r2SCAN gives NbMgTl$_{3}$K$_{8}$O$_{3}$F$_{12}$ [I4mm, no. 107] a ΔH$_{f}$ of -2.76 eV atom⁻¹.
r2SCAN gives Rb2SiO3 [Cmcm] a ΔH$_{f}$ of -2.47 eV atom⁻¹. Experiment gives Rb2SiO3 (phase not stated) a formation enthalpy of -366.38 kcal/mol (298 K).
r2SCAN predicts that VTa$_{3}$N$_{4}$ [P$\bar{6}$m2, no. 187] has a ΔH$_{f}$ of -1.30 eV atom⁻¹.
r2SCAN+U+rVV10 gives MoTaThO$_{6}$ [Pc, no. 7] a ΔH$_{f}$ of -3.08 eV atom⁻¹.
r2SCAN gives SrBa$_{3}$Ge$_{2}$ [P$\bar{6}$2m, no. 189] a ΔH$_{f}$ of -0.61 eV atom⁻¹.
r2SCAN gives InLi$_{3}$N$_{2}$ [Ibam, no. 72] a ΔH$_{f}$ of -0.32 eV atom⁻¹.
HSE06+D3 gives TlIn$_{3}$O$_{8}$H$_{5}$F [Pmn2$_{1}$, no. 31] a ΔH$_{f}$ of -1.38 eV atom⁻¹.
rev-vdW-DF2 predicts that Lu$_{2}$Se$_{2}$S [R$\bar{3}$m, no. 166] has a ΔH$_{f}$ of -1.83 eV atom⁻¹.